DFT results

crystal; method; remark; result
Pnma Cr3C (010) deposited on P-3m1 lanthanum oxide (0001); r2SCAN+rVV10; this method failed a lab check: work of separation; work of separation W_sep 2.53 J/m^2
Im-3m molybdenum (100) deposited on Pnma magnesium orthosilicate (010); r2SCAN+rVV10; this method failed a lab check: work of separation; work of separation W_sep 1.67 J/m^2
Pm-3m TaIr3 (100) on I-4 zinc aluminum selenide (100); r2SCAN+rVV10 with HSE06 band edges; this method failed a lab check: a barrier's change between two metals on one substrate; "n-type barrier height 2.01 eV; p-type barrier height 1.22 eV"
amorphous Zr0.8Sr0.2O1.8 on GaN; r2SCAN with hybrid band edges; a learned potential made the glass; valence band discontinuity (barrier for holes) 1.088 eV
Fm-3m LaMg3 (100) deposited on P-4m2 AlInP2 (100) [zincblende (110)]; r2SCAN+rVV10; this method failed a lab check: work of separation; work of separation W_sep 1.77 J/m^2
zirconium carbide/Ga2AsP (001); r2SCAN with HSE06 band edges; "this method failed a lab check: a barrier's change between two contacts on one III–V crystal; this method failed a lab check: a barrier's change between two nitrides or other such compounds on Si or Ge"; "n-type barrier height 0.87 eV; p-type barrier height 0.94 eV"
molybdenum (110)/zinc gallate (001); r2SCAN+rVV10 with HSE06 band edges; -; n-type barrier height 0.57 eV
Si0.6Nb0.4O1.6N0.4 on top of gallium nitride; r2SCAN with hybrid band edges; "a learned potential made the glass; this method failed a lab check: barrier for electrons"; conduction band discontinuity (barrier for electrons) 1.511 eV
lithium/germanium (111); r²SCAN; -; specific interface energy γi -1.50 J/m^2
KTa0.5Nb0.5O3/CaSnO3 on KTa0.5Nb0.5O3(001); a dielectric-dependent hybrid+SOC; this method failed a lab check: barrier for electrons; barrier height for electrons going from KTa0.5Nb0.5O3 to CaSnO3 0.799 eV
crystalline NbTi on amorphous HfO2; r²SCAN; "a learned potential made the glass; this method failed its lab check"; EWF 3.694 eV
Sr0.6Zn0.4O on top of 1L molybdenum diselenide; dielectric-dependent PBE0; "a learned potential made the glass; this method failed its lab check"; computed electronic band gap of the insulating layer 4.112 eV
K(110) on MoN(10−10) (δ-MoN structure); r2SCAN+rVV10; -; vertical distance across the interface 2.27 Å
Pnma nickel monosilicide (011) deposited on P-3m1 zirconium diselenide (0001); r2SCAN+rVV10; this method failed a lab check: work of separation; work of separation W_sep 0.72 J/m^2
PtCoO2/β-Ga2O3 (100); r2SCAN with HSE06 band edges; this method failed its lab check; "n-type barrier height 3.12 eV; p-type barrier height 1.07 eV"
I4/m Nb5Te4 (100) deposited on P63/mmc zirconium (10-11); r2SCAN+rVV10; -; "work of separation W_sep 1.66 J/m^2; shortest film–substrate distance 2.76 Å; contact potential difference Φ(Nb5Te4) − Φ(Zr) 0.17 eV"